We ran transition-state theory on HSE06-D3(BJ)//r2SCAN+rVV10 on the reaction [C5H7O2]* + Mo(C6H6)2 → [C5H7O2]Mo(C6H6)* + C6H6 at a full inhibitor layer of acetylacetone (enol) (bound by Hacac + NH2* → C5H7O2* + NH3; 3.4 per nm²) on amorphous Si3N4 film surface with NH2 and NH site densities of 4.3 and 4.3 nm⁻², respectively (1.16 nm² cell, gas at 10 Pa) (remark: not checked against measurements; from a constrained structure, not a true saddle; its edge-sharing tetrahedra may be unusually reactive; one patch of a glass that a learned potential made; the slab has a lower form; the top may be a constrained point on the way into the layer; with estimated vibrations) and found that its Arrhenius activation energy Ea with the adsorbed state as initial state, T = 250 °C is 1.96 eV and its log10 of the rate constant from the adsorbed state in s⁻¹ at 250 °C is -6.6.

We ran transition-state theory on ωB97M-V//r2SCAN+rVV10 on the reaction Mo(PhEt)(PhEt·H)* + H2 → MoH(PhEt)* + PhEt·H2 on methylated amorphous SiO2 (a model of SiOCH), with 2.8 Si-CH3 and 1.4 OH per nm², carrying the product of O-H* + Mo(PhEt)2 → O-Mo(PhEt)(PhEt·H)* (1.45 nm² cell, gas at 10 Pa) (remark: not checked against measurements; a lower path may exist; one patch of a glass that a learned potential made; the precursor's own reaction is doubtful; the slab may have a lower form) and found that its Arrhenius activation energy Ea with the adsorbed state as initial state, T = 250 °C is 1.19 eV, its log10 of the rate constant from the adsorbed state in s⁻¹ at 250 °C is -1.2, its lg(k_rev/s⁻¹), T = 250 °C is 9.8 and its base-10 logarithm of the reactive sticking coefficient, 250 °C is -14.0.

We ran transition-state theory on r2SCAN+rVV10 on the reaction Zr(NMe2)4 → C8H23N4Zr* + H* (by C-H scission; Zr(NMe2)4 = tetrakis(dimethylamido)zirconium) at a full inhibitor layer of aniline (bound by aniline → C6H6N* + ½ H2; 2.7 per nm²), less one molecule per cell, on bare tungsten(110) (1.48 nm² cell, gas at 10 Pa) (remark: not checked against measurements; its electronic state is in doubt; with estimated vibrations) and found that its Arrhenius activation energy Ea with the adsorbed state as initial state, T = 250 °C is 0.43 eV, its log10 of the pre-exponential factor for the reaction from the adsorbed state in s⁻¹ at 250 °C is 8.0 and its log10 of the rate constant from the adsorbed state in s⁻¹ at 250 °C is 3.9.

We ran transition-state theory on r2SCAN+rVV10 on the reaction Ru(EtCp)(dmpd) → C14H19Ru* + H* (by C-H scission; Ru(EtCp)(dmpd) = (2,4-dimethylpentadienyl)(ethylcyclopentadienyl)ruthenium) at a full inhibitor layer of ethanol (bound by EtOH → C2H5O* + ½ H2; 5.7 per nm²) on bare ruthenium(0001) (1.57 nm² cell, gas at 10 Pa) (remark: not checked against measurements; an unconfirmed saddle; the inhibitors move aside, over an unknown barrier; with estimated vibrations) and found that its Arrhenius activation energy Ea with the adsorbed state as initial state, T = 250 °C is 1.46 eV, its log10 of the pre-exponential factor for the reaction from the adsorbed state in s⁻¹ at 250 °C is 14.0, its log10 of the rate constant from the adsorbed state in s⁻¹ at 250 °C is -0.1, its lg(k_rev/s⁻¹), T = 250 °C is 8.6 and its base-10 logarithm of the reactive sticking coefficient, 250 °C is -14.2.